Computed values

TlLaTe₂ (R-3m, #166), Hᵢ defect / the study of a defect in HSE06 (on r²SCAN+rVV10's structures) / acceptor transition level of the defect above the valence band maximum (HSE06) 0.11 eV / deepest defect energy level above the VBM or below the CBM, whichever is closer (DFT-HSE06) 0.11 eV
LiOs (P4/nmm, #129) / PBE / mass per unit volume 11.25 g/cm³ / crystal binding energy relative to isolated atoms 4.78 eV atom⁻¹ / density of states at the Fermi energy 0.92 per eV per atom
AgAl₅Se₈ (F-43m, #216) / r²SCAN+rVV10 / mean atomic volume 21.6 Å³/atom
CaThCu2Si2 (P-3m1) / r2SCAN / mass per unit volume 6.31 g/cm³ / energy relative to competing phases -26 meV atom⁻¹ / crystal binding energy relative to isolated atoms 4.79 eV atom⁻¹ / density of states at the Fermi energy 0.23 per eV per atom
BiScGeTe₄ (P2₁/m, #11) / r²SCAN+rVV10 / interlayer sliding barrier 8.99 meV/Å^2 / barrier height for layer gliding (at the higher-barrier gap where there are two) 8.99 meV/Å^2
PaSbO₄ (C2/c, #15) / r2SCAN / area-weighted mean surface energy from the Wulff construction 0.48 J/m2 / fraction of the Wulff shape covered by the predominant {hkl} family 52 % / Wulff shape flatness 1.75 / crystal elongation from the Wulff construction 1.04 / sphericity of the equilibrium crystal shape 0.78 / ΔE_f (5 nm particle) -2.722 eV atom⁻¹
RhSi₂ (Fm-3m, #225) / PBE / E_form -0.49 eV atom⁻¹
ordered Cs₀.₄Li₀.₆F (P321, #150) / r2SCAN / mass per unit volume 3.32 g/cm³ / energy relative to competing phases 45 meV atom⁻¹ / crystal binding energy relative to isolated atoms 4.05 eV atom⁻¹
GaP with 41% GaAs, doped with 10^19.12 cm⁻³ Be, grown at 920 °C with anion share 0.55 / HSE (33% exact exchange) with charged-cell correction / acceptor binding energy 0.0315 eV
Li₆Al₂GeO₈ (P-1, #2) / r2SCAN / mass per unit volume 2.88 g/cm³ / energy relative to competing phases 43 meV atom⁻¹ / crystal binding energy relative to isolated atoms 5.02 eV atom⁻¹
Sr₂MgH₆ (P-3, #147) / r2SCAN / mean atomic volume 12.2 Å³/atom
CaCoSi(001) surface (P4/nmm, #129) / PET-MAD / transition-state energy for NH₃ dissociation (MLIP energies and geometries) 0.11 eV / ΔE_ads of undissociated NH₃ (relaxed and computed with an ML potential) -0.63 eV / dissociative adsorption energy of NH₃ with fragments on neighboring sites, relaxed and evaluated with a machine-learned potential -0.90 eV
Nb-doped WSe₂ (10^19 cm⁻³) grown at 1000 °C with an anion share of 0.7 / VASP (PBEsol with hybrid band edges) / base-10 logarithm of the hole concentration per cm³ 18.17 / log10 of the solid solubility limit in atoms/cm³ 20.78 / supersaturation of the dopant -0.978 eV
Na₂PbZnO₄ (I-4, #82) / r²SCAN+rVV10 / mean atomic volume 14.1 Å³/atom
LaRuSi3 (I4mm), (100) surface / r2SCAN / work function φ 3.97 eV
Ba3In2O5Se (P4/mmm) / r2SCAN / magnetization M 0.00 Bohr magnetons per atom
c-Zr₃N₄(100) surface, alternative termination / r²SCAN+rVV10 (remark: may be polar) / specific surface energy 2.33 J/m2
NiSi₃As (P-3m1, #164) / r2SCAN / mass per unit volume 4.13 g/cm³ / crystal binding energy relative to isolated atoms 4.54 eV atom⁻¹ / density of states at the Fermi energy 0.121 per eV per atom
LaThTc₃Os (P-3m1, #164) / PBE / mass per unit volume 12.14 g/cm³ / energy relative to competing phases 45 meV atom⁻¹ / crystal binding energy relative to isolated atoms 6.69 eV atom⁻¹ / density of states at the Fermi energy 0.79 per eV per atom
pre-perovskite PbTiO3 (I4/m), (310) surface / r²SCAN+rVV10 / specific surface energy 0.70 J/m2
PbTaSe2 (P-6m2) / PBE / mass per unit volume 9.09 g/cm³ / energy relative to competing phases -3 meV atom⁻¹ / crystal binding energy relative to isolated atoms 4.74 eV atom⁻¹ / density of states at the Fermi energy 0.48 per eV per atom
AcBeSi (I41md) / PBEsol / magnetization M 0.00 Bohr magnetons per atom
Pt₇Si₃(321) surface (Im-3m, #229) / r2SCAN (remark: perhaps lowered by a distortion) / specific surface energy 0.73 J/m2
LaCu₂P₂ (I4/mmm, #139), non-spin-polarized / r²SCAN+rVV10 / mean atomic volume 16.9 Å³/atom
Ba₅CaO₆ (P-3m1, #164) / r2SCAN / magnetization M 0.00 Bohr magnetons per atom
RhSn (Pnma, #62), non-spin-polarized / r2SCAN / mass per unit volume 9.82 g/cm³ / crystal binding energy relative to isolated atoms 4.84 eV atom⁻¹ / density of states at the Fermi energy 0.391 per eV per atom
Ni₂SnTe₂ (P6₃/mmc, #194) / r2SCAN / calculated bandgap 0.00 eV
HfCuGe2 (P4/nmm) / r2SCAN / magnetization M 0.00 Bohr magnetons per atom
Ni₄Bi₃Sb(001) surface (Pmm2, #25) / learned potential, on a structure that it relaxed and DFT didn't / hydrogen adatom adsorption energy E_ad predicted by an ML potential on its own relaxed structure -0.27 eV / oxygen adatom adsorption energy E_ad predicted by an ML potential on its own relaxed structure 1.27 eV / ΔE_ads(H*) − ΔE_ads(O*) (MLFF energies, MLFF-optimised structures) -1.54 eV
CsPd₃Bi₂(10-10) surface (P6/mmm, #191) / r²SCAN+rVV10 (remark: perhaps lowered by a distortion) / specific surface energy 0.55 J/m2
CsRhPbSn₃(010) surface (Fmm2, #42) / PBE / specific surface energy 0.20 J/m2
Ho₃Ir₃Ga₈(010) surface (Immm, #71) / r2SCAN / specific surface energy 1.44 J/m2